First-principles data

We ran DFT-r2SCAN on interstitial Bi in a-SiN:H with 20 at.% H (in the +1 charge state, mean over the most stable site of each cell) (remark: this method missed its lab check; the glass is a bond-switching model; the guest binds to a flaw of the glass in some cells) and found that its nearest-neighbor distance of Bi is 2.12 Å.